First-principles data

1. Fm-3m Ni(100) on R-3c AlF3(01-12): r²SCAN+rVV10 shortest distance across the interface 1.99 Å, interfacial dipole energy 0.08 eV
2. TaC–Ga$_{2}$AsP (110) interface: r²SCAN with HSE06 band edges (remark: this method failed a lab check: a barrier's change between two contacts on one III–V crystal; this method failed a lab check: a barrier's change between two nitrides or other such compounds on Si or Ge) Schottky barrier Φ$_{n}$ 0.69 eV, Schottky barrier Φ$_{p}$ 1.12 eV
3. Ag (001)/rhombohedral oxyfluoride-type YOF (0001): r²SCAN+rVV10 with HSE06 band edges Schottky barrier Φ$_{n}$ 2.90 eV
4. ZrSi$_{2}$(010)/Si(001) contact with Ge dopant atoms on interfacial Si sites, 1.69×10¹⁴ per cm²: r²SCAN (remark: an idealized interface; this method failed its lab check) barrier height for electrons (Φ$_{B}$,n) 0.23 eV, hole barrier height 0.55 eV
5. Hf$_{5}$Ge$_{3}$ (10$\bar{1}$0) (P6$_{3}$/mcm)/ThN (100) (Fm$\bar{3}$m) junction: r²SCAN+rVV10 W$_{sep}$ 2.48 J m⁻², shortest distance across the interface 2.18 Å, work function difference (film minus the substrate) 1.40 eV
6. monolayer MgPSe$_{3}$ stacked on monolayer WSe$_{2}$: r²SCAN+rVV10 with HSE06 band edges (remark: this method failed a lab check: barrier for holes) valence band offset E$_{v}$(bottom layer) − E$_{v}$(top layer) 1.372 eV
7. Al$_{2}$O$_{3}$ (01$\bar{1}$2) (R$\bar{3}$c)/Mo (100) (Im$\bar{3}$m) junction: r²SCAN+rVV10 (remark: an idealized interface; this method failed its lab check) inverse interface capacitance 1/C$_{i}$ (ions relaxed) -1.1 m²/F, added EOT (electronic + ionic response) -0.4 Å
8. Cu$_{3}$Au (110) (Pm$\bar{3}$m)/AuZn (110) (Pm$\bar{3}$m) junction: r²SCAN+rVV10 W$_{sep}$ 2.68 J m⁻², shortest distance across the interface 2.42 Å, work function difference (film minus the substrate) -0.54 eV